First-principles data

Task: estimate the PBEsol result for La2Ir5PtCd (space group Cm) (20 GPa).
Answer: cell volume per atom 17 A^3/atom